{"compound": "orthorhombic ordered CaMgSi0.5Ge0.5", "space_group": "Pmc21, No. 26", "method": "MACE-MPA-0 (machine-learned potential)", "shear modulus (Hill average) [GPa]": 36.10, "Young's modulus (Hill average) [GPa]": 87.47, "Poisson's ratio (Hill average)": 0.211, "longitudinal speed of sound in a polycrystal [km/s]": 5.994, "transverse speed of sound in a polycrystal [km/s]": 3.626, "elastic Debye temperature [K]": 418.8}
{"compound": "monoclinic Na2ScBiSe2S2", "space_group": "P2/m, No. 10", "method": "optPBE-vdW", "formation energy [eV per atom]": -1.29}
{"compound": "Cs2BaPb2Te4", "space_group": "C2/m", "system": "+2.4% shear strain between [001] and [010]", "method": "PET-OMat-S (machine-learned potential)", "energy relative to the unstrained cell [meV/atom]": 0.396, "shear stress [GPa]": 0.112}
{"compound": "Co6InSb", "space_group": "P4/mmm", "method": "DFT (r2SCAN)", "remark": "doubtful", "formation energy [eV per atom]": 0.20}